First-principles data

* tetragonal Ir3Zn (space group I4/mmm): r²SCAN Bader partial charge averaged over Ir sites -0.23 e, Bader partial charge averaged over Zn sites 0.68 e
* orthorhombic SrCo2Al5 (space group Immm): r²SCAN Bader partial charge averaged over Sr sites 1.32 e, Bader partial charge averaged over Co sites -3.75 e, Bader partial charge averaged over Al sites 1.24 e
* monoclinic CmBr2Cl (space group Pm): r2SCAN+rVV10 Bader partial charge averaged over Cm sites 2.00 e, Bader partial charge averaged over Br sites -0.64 e, Bader partial charge averaged over Cl sites -0.71 e
* Sc5NiAl4 (space group P4/mmm): r²SCAN Bader partial charge averaged over Sc sites 1.33 e, Bader partial charge averaged over Ni sites -1.66 e, Bader partial charge averaged over Al sites -1.25 e
* monoclinic PtBi4 (space group C2/c): r2SCAN+rVV10 Bader partial charge averaged over Pt sites -0.92 e, Bader partial charge averaged over Bi sites 0.23 e
* orthorhombic ScRu2Sn2 (space group Pmmn): r²SCAN Bader partial charge averaged over Sc sites 1.54 e, Bader partial charge averaged over Ru sites -1.04 e, Bader partial charge averaged over Sn sites 0.27 e
* Ba5Au2Sn (space group I4/mcm): r²SCAN Bader partial charge averaged over Ba sites 1.04 e, Bader partial charge averaged over Au sites -1.46 e, Bader partial charge averaged over Sn sites -2.20 e
* triclinic KTcH2Br8 (space group P-1): r2SCAN+rVV10 Bader partial charge averaged over K sites 0.86 e, Bader partial charge averaged over Tc sites 1.42 e, Bader partial charge averaged over H sites 0.22 e, Bader partial charge averaged over Br sites -0.34 e
* ZnAl2B28 (space group P1): r²SCAN Bader partial charge averaged over Zn sites 1.05 e, Bader partial charge averaged over Al sites 2.42 e, Bader partial charge averaged over B sites -0.21 e
* HfFeGa5 (space group P4/mmm): r²SCAN Bader partial charge averaged over Hf sites 1.38 e, Bader partial charge averaged over Fe sites -0.25 e, Bader partial charge averaged over Ga sites -0.23 e
* RbCd(SCN)3 (space group P21/c): r²SCAN Bader partial charge averaged over Rb sites 0.89 e, Bader partial charge averaged over Cd sites 1.25 e, Bader partial charge averaged over C sites 0.56 e, Bader partial charge averaged over N sites -1.41 e, Bader partial charge averaged over S sites 0.14 e
* monoclinic Na3Ag2SbO6 (space group C2/m): r²SCAN Bader partial charge averaged over Na sites 0.87 e, Bader partial charge averaged over Ag sites 0.90 e, Bader partial charge averaged over Sb sites 2.96 e, Bader partial charge averaged over O sites -1.23 e